Computed values

formula & symmetry & system & method & remark & result \\
\hline
TiBiFe2O6 & R3 & +1.6% uniaxial strain along [1-100] & DFT (PBEsol) & not the ground state; doubtful: the result may have an error that comes from the set-up or the analysis & maximum distance from Fe to its first-shell neighbors 2.198 Å \\
cubic GeTi & F-43m, #216 & - & revPBE & - & mean atomic volume 26 Å^3/atom \\
Si7Ge & P-43m & +1.2% biaxial strain in the (001) plane & GW (G0W0@PBE) & - & calculated band-gap energy 0.8 eV \\
FeCoPdCu & Pmmm & - & BLYP & - & magnetization M 1.2 μB/atom \\
rhombohedral AlIn3N4 & R-3m, #166 & - & MACE-MPA-0 (machine-learned potential) & - & modulus of rigidity (Hill average) 98.76 GPa; VRH Young's modulus 252.6 GPa; elastic constant C11 324.9 GPa; elastic constant C12 143.7 GPa; elastic constant C13 101.3 GPa; elastic constant C33 369.0 GPa \\
Ru2CoAg & Pmmm & - & LAK & - & calculated band-gap energy 0.0 eV \\
trigonal Al4N3P & P3m1, #156 & - & DFT-LDA & - & mean atomic volume 12 Å^3/atom \\
PbSiO3 & Pm-3m & on the lattice of PbGeO3 & HSEsol & - & calculated band-gap energy 2.1 eV \\